Simulation summary

formula & space group & case & method & remark & result \\
\hline
B$_4$PN$_3$ & - & atomically thin sheet & DFT-PBE & - & average nearest-neighbor distance ⟨d$_{NN}$⟩ 1.518 Å; thickness d from the bottommost to the topmost atom 0.000 Å; lattice constant a 5.405 Å; average bond length from N to its 3 closest atoms 1.504 Å; average bond length from P to its 3 closest atoms 1.745 Å \\
intermetallic AgCuNiSn & #216 & (110) surface plane, 4.4 Å film & DFT-PBEsol & - & average nearest-neighbor distance ⟨d$_{NN}$⟩ 2.575 Å; distance between the top and bottom atomic planes of the slab 2.792 Å; minimum atomic pair distance r$_{min}$ 2.540 Å \\
NiFe & P-6m2 & (11-20) surface, 8.8 Å film & DFT-PBE & - & average nearest-neighbor distance ⟨d$_{NN}$⟩ 2.454 Å; distance between the top and bottom atomic planes of the slab 7.475 Å; minimum atomic pair distance r$_{min}$ 2.437 Å \\
Ge$_4$Si$_3$C & #156 & (11$\bar{2}$0) surface plane, 3.7 Å film & DFT (r2SCAN) & - & average nearest-neighbor distance ⟨d$_{NN}$⟩ 2.148 Å; distance between the top and bottom atomic planes of the slab 2.710 Å; minimum atomic pair distance r$_{min}$ 1.808 Å \\
orthorhombic zinc(II) chloride & - & (100) surface plane, 12.8 Å film & DFT-PBEsol & - & average nearest-neighbor distance ⟨d$_{NN}$⟩ 2.211 Å; distance between the top and bottom atomic planes of the slab 11.01 Å; minimum atomic pair distance r$_{min}$ 2.134 Å \\
zinc telluride (ZnTe) & #216 & (110) surface plane, 8.7 Å film & DFT (r2SCAN) & - & average nearest-neighbor distance ⟨d$_{NN}$⟩ 2.598 Å; distance between the top and bottom atomic planes of the slab 6.905 Å; minimum atomic pair distance r$_{min}$ 2.589 Å \\
ordered FeGe$_{0.5}$Si$_{0.5}$ & #31 & (010) surface plane, 5.5 Å film & DFT-PBEsol & - & average nearest-neighbor distance ⟨d$_{NN}$⟩ 2.373 Å; distance between the top and bottom atomic planes of the slab 4.864 Å; minimum atomic pair distance r$_{min}$ 2.298 Å \\
HfO2 & P42/nmc & (100) surface, 5.3 Å film & DFT-PBEsol & doubtful & average nearest-neighbor distance ⟨d$_{NN}$⟩ 2.052 Å; distance between the top and bottom atomic planes of the slab 3.737 Å; minimum atomic pair distance r$_{min}$ 2.020 Å \\